triclinic CuIn₂Se₃Br in P1, no. 1 (+1% uniaxial strain along [100]) was studied in MACE-MPA-0 (machine-learned potential), where its strain energy Es equals 0.146 meV per atom and its stress along the uniaxial loading direction (positive for tension) equals 0.164 GPa. rhombohedral Li₂TaNbO₆ in R3, no. 146 (+3% biaxial strain in the (0001) plane, other dimensions held) was studied in DFT (PBE), where its strain energy Es equals 12.88 meV per atom and its mean in-plane stress σ∥ (positive = tensile) equals 6.116 GPa. Within PET-OMat-S (machine-learned potential), orthorhombic TlGaSe₂ in I222, no. 23 (+3% uniaxial strain along [010]) is found to have a strain energy Es of 2.069 meV per atom and a stress along the uniaxial loading direction (positive for tension) of 0.770 GPa. Within PET-OMAD-S (machine-learned potential), rhombohedral CdHgSSe in R3m, no. 160 (-4.5% biaxial strain in the (0001) plane) is found to have a strain energy Es of 30.48 meV per atom and a mean in-plane stress σ∥ (positive = tensile) of -4.115 GPa. rhombohedral Zr₅Al₂C₃ in R3̄m, no. 166 (+1.5% uniaxial strain along [11-20]) was studied in PET-OMAD-S (machine-learned potential), where its strain energy Es equals 2.310 meV per atom and its stress along the uniaxial loading direction (positive for tension) equals 3.197 GPa. TaWC2 in R-3m (+1.2% uniaxial strain along [1-100]) was studied in MACE-MPA-0 (machine-learned potential), where its strain energy Es equals 1.546 meV per atom and its stress along the uniaxial loading direction (positive for tension) equals 3.816 GPa. Within DFT (PBEsol), tetragonal Ge₂Si in I4̄m2, no. 119 (+2% biaxial strain in the (110) plane) is found to have a strain energy Es of 7.413 meV per atom and a mean in-plane stress σ∥ (positive = tensile) of 2.655 GPa. orthorhombic NaNbO₃ in Amm2, no. 38 (-1% uniaxial strain along [010]) was studied in DFT (PBEsol), where its strain energy Es equals 0.759 meV per atom and its stress along the uniaxial loading direction (positive for tension) equals -1.968 GPa. vacancy-ordered double perovskite Cs₂TeI₆ (+2% uniaxial strain along [111]) was studied in MACE-MPA-0+D3(BJ) (machine-learned potential), where its strain energy Es equals 1.096 meV per atom and its stress along the uniaxial loading direction (positive for tension) equals 0.378 GPa. trigonal Ga₂AlN₃ in P3m1, no. 156 (+1.5% biaxial strain in the (0001) plane) was studied in PET-OMat-S+D3(BJ) (machine-learned potential), where its strain energy Es equals 6.608 meV per atom and its mean in-plane stress σ∥ (positive = tensile) equals 6.152 GPa. Within CHGNet 0.3.0 (machine-learned potential), a two-dimensional structure of Bi₃SbTe₆ (+1.2% uniaxial strain along a shortest lattice vector) is found to have a strain energy Es of 0.166 meV per atom and a uniaxial membrane stress (negative in compression) of 0.132 N/m. A two-dimensional structure of BiSbSeTe₂ (-1.5% biaxial strain in its plane) was studied in PET-OMAD-S (machine-learned potential), where its strain energy Es equals 2.834 meV per atom and its average in-plane stress (tensile positive) equals -1.006 N/m.